Simulation summary

Crystal; Space group; Method; Result
PdZr3; Cmcm; r²SCAN; "Zr 4d partial density of states at the Fermi level per eV per Zr atom 1.07; Pd 4d partial density of states at the Fermi level per eV per Pd atom 0.20"
Ga2Au2Ba5; Cmce; r²SCAN; "Ba 5d partial density of states at the Fermi level per eV per Ba atom 0.83; Au 5d partial density of states at the Fermi level per eV per Au atom 0.038; Ga 4s partial density of states at the Fermi level per eV per Ga atom 0.034; Ga 4p partial density of states at the Fermi level per eV per Ga atom 0.73"
Pd3Na2S4; Fddd; r²SCAN; "⟨q_Bader⟩(Na) 0.88 e; ⟨q_Bader⟩(Pd) 0.23 e; ⟨q_Bader⟩(S) -0.61 e"
Ce4C2IBr4; C2/m; r2SCAN+rVV10; "free-carrier plasma frequency 1.36 eV; √⟨v_F²⟩ 3.72 ×10⁵ m/s; figure of merit ρ_0λ 99.6 ×10⁻¹⁶ Ω m²; minimum plasma frequency 0.15 eV; maximum plasma frequency 2.34 eV; best-axis ρλ 33.9 ×10⁻¹⁶ Ω m²"
Ga3Mg2Sc; P4/mmm; r²SCAN; "spectral width of the hyperbolic regime 0.00 eV; average interband ε₂ between 800 and 2500 nm 56"
Pb2MnAlO2(BO3)2; P21/c; r2SCAN+U shifted to the HSE06 gap; "direct optical absorption onset E_onset at 1 μm⁻¹ 3.25 eV; computed absorption onset relative to the band gap 0.23 eV; direct optical absorption onset E_onset at 10 μm⁻¹ 3.86 eV; linear absorption coefficient (direct transitions, 589 nm) 0.00 per μm; ideal PCE at 0.5 μm absorber thickness (direct transitions only) 2.4 %"
CuCaN; Cmcm; r²SCAN; "mean atoms-in-molecules (AIM) basin volume for Ca 14.0 Å³; mean atoms-in-molecules (AIM) basin volume for Cu 19.9 Å³; mean atoms-in-molecules (AIM) basin volume for N 17.2 Å³"
Zn8Au3Ba3; Immm; r²SCAN; "unscreened free-electron (Drude) plasma energy 3.72 eV; lowest unscreened intraband plasma energy over electric-field directions 2.55 eV; first (lowest) plasmon energy 9.34 eV; plasmonic figure of merit −ε′/ε″ at 633 nm 0.37; solar absorptance α_s (opaque) 40 %; visible transmittance T_vis at a film thickness of 10 nm 34 %"
AuAg3SeS; I2_13; HSE06; "computed minimum direct band gap 1.01 eV; computed band gap with SOC 1.02 eV; computed smallest direct gap including spin–orbit coupling (SOC) 1.02 eV"
Fr2Se2O5; Cm; r2SCAN+rVV10; "electron density-of-states effective mass 3.2 mₑ; effective DOS N_c (T = 300 K) 1.4e+20 cm⁻³; spacing of the two lowest CBs 0.64 eV; hole eff. mass 6.0 mₑ; hole DOS mass m_dh 7.1 mₑ; effective density of states in the valence band at 300 K 4.8e+20 cm⁻³"
Au4AgPd3; I4/mmm; r²SCAN; "free-carrier plasma frequency 5.23 eV; √⟨v_F²⟩ 7.57 ×10⁵ m/s; figure of merit ρ_0λ 14.9 ×10⁻¹⁶ Ω m²; minimum plasma frequency 4.77 eV; maximum plasma frequency 5.45 eV; best-axis ρλ 13.5 ×10⁻¹⁶ Ω m²"
Au3Sb; Pmmn; r²SCAN; "main component V_zz of the EFG tensor at Sb -8.53 ×10²¹ V/m²; EFG asymmetry parameter η at the Sb site 0.29; modulus of the antimony nuclear quadrupole coupling e²Qq/h 112 MHz; highest NQR transition frequency for Sb 33.0 MHz"